DFT results

Within PBEsol on r²SCAN geometries, an extra Zn atom in amorphous sp²-bonded BN (charge +1, Fermi level at mid-gap, mean over cells' lowest sites) (remark: not checked against measurements; the glass is a bond-switching model; the glass settled further in some cells) is found to have an insertion energy relative to bulk Zn of 0.93 eV and a solution energy relative to a free zinc atom of -0.65 eV.
Within HISS, the O-site F dopant in amorphous InGaZnO (In/Ga/Zn = 3/2/1) (at an O site originally bonded to Ga at 2.00 Å, In at 2.15 Å, In at 2.17 Å, In at 2.23 Å, Fermi level at the conduction band minimum, against ½F2 and ½O2) (remark: a learned potential made the glass; not checked against measurements; one site in one model; includes a lasting rearrangement of the glass) is found to have a defect formation energy, q = -1 of -0.01 eV.